Computed values

hafnium carbide HfC2 (P6/mmm, no. 191), on the lattice of HfB2
functional: hybrid DFT (HSE06)
DOS near E_F (about ±0.2 eV): 0.268 states/eV per atom
average band velocity magnitude at E_F: 9.658 10⁵ m/s

Ge2Sn (Imm2, no. 44)
functional: AM05
DOS near E_F (about ±0.2 eV): 0.045 states/eV per atom

Mg2Sc6NO (Fm-3m)
functional: DFT-PBEsol
remark: doubtful: the average over energy may be far from the value at the Fermi level itself, and can even change the other way
DOS near E_F (about ±0.2 eV): 0.803 states/eV per atom

intermetallic MgY2Rh2 (Immm, no. 71), at 3 GPa
functional: DFT (LDA)
DOS near E_F (about ±0.2 eV): 0.526 states/eV per atom

intermetallic SrCd2Sn2 (I4/mmm, no. 139), on the lattice of SrCd2Ge2
functional: PBEsol+D3
DOS near E_F (about ±0.2 eV): 0.395 states/eV per atom

intermetallic Be4ZrTi (Immm, no. 71), +0.5% biaxial strain in the (001) plane
functional: DFT (r2SCAN)
DOS near E_F (about ±0.2 eV): 0.513 states/eV per atom
strain energy E_s: 0.547 meV/atom
mean biaxial stress (tension positive): 1.341 GPa

CoNiB2 (Amm2)
functional: BEEF-vdW
DOS near E_F (about ±0.2 eV): 0.529 states/eV per atom
average band velocity magnitude at E_F: 3.211 10⁵ m/s
polarization-averaged intraband plasma energy: 4.742 eV
direction-averaged ρλ: 8.230 10⁻¹⁶ Ω m²

intermetallic TiNi5 (Cmmm, no. 65), -3% uniaxial strain along [001]
functional: BLYP
DOS near E_F (about ±0.2 eV): 1.094 states/eV per atom
strain energy E_s: 4.049 meV/atom
uniaxial tensile stress (negative in compression): -3.559 GPa